Within r2SCAN on HSE06 geometries, substitutional O on the N site paired with substitutional C on the N site in wurtzite AlN (charge +1, spin 1/2, about C1 symmetry, nucleus: N with 4 Al at 1.86 to 1.94 Å, 3.08 Å from the atom with the most spin) (remark: in a test radical the isotropic part was over 25% off the all-electron value) is found to have an a_iso(¹⁴N) of 7.49 MHz and a nitrogen-14 anisotropic hyperfine parameter (A∥ − a)/2 of 3.08 MHz. B on N's site next to N on B's site in h-BN (P63/mmc) (at the measured lattice, charge -1, spin 1/2, about C1 symmetry, nucleus: N with 3 B at 1.43 to 1.47 Å, 2.6 Å from the atom with the most spin) was studied in hybrid DFT (HSE06) (remark: this charge is never the stable one), where its a_iso(¹⁴N) equals -3.83 MHz, its nitrogen-14 anisotropic hyperfine parameter (A∥ − a)/2 equals -0.46 MHz, its ¹⁴N nuclear quadrupole coupling constant equals -0.80 MHz, its EFG asymmetry parameter η equals 0.58, its spin density integrated over the atom's Voronoi cell equals 0.000 electrons and its s-projected spin magnetization within the atom's PAW sphere equals -0.002 electrons. Within hybrid DFT (HSE06), Al on Ga's site next to interstitial F in wurtzite GaN (P63mc) (charge 0, spin 1/2, about Cs symmetry, nucleus: N with 3 Ga at 1.88 to 1.94 Å and 1 F at 2.10 Å, with the most spin) (remark: this charge is never the stable one) is found to have an a_iso(¹⁴N) of 32.7 MHz, a nitrogen-14 anisotropic hyperfine parameter (A∥ − a)/2 of 39.3 MHz, a ¹⁴N nuclear quadrupole coupling constant of 3.88 MHz, an EFG asymmetry parameter η of 0.01, a spin density integrated over the atom's Voronoi cell of 0.797 electrons and a s-projected spin magnetization within the atom's PAW sphere of 0.022 electrons.